PBEsol predicts that neutral interstitial hydrogen in Hf1 O9 Sr3 V2 (P3̄m1, No. 164) (30-site supercell, all Δμ = 0 relative to the elemental phases) has a ΔEf of 2.82 eV. PBEsol predicts that La5Sn3Cl (P63/mcm) (remark: doubtful: the average over energy may be far from the value at the Fermi level itself, and can even change the other way) has a mean density of states in a window of roughly ±0.4 eV centred on EF of 0.847 states/eV per atom. HSE06 predicts that As2 Te2 Ti1 Zr1(100) surface (Imm2, No. 44) (3.6 Å thick) (remark: doubtful: it includes the strain energy of another functional's geometry) has a surface energy σ of 0.70 J/m^2. BEEF-vdW gives a selenium-on-tellurium substitution in Cd2 Mg2 S3 Te1 (P3m1, No. 156) (1/4 substitution) a substitution energy E_sub of -0.75 eV.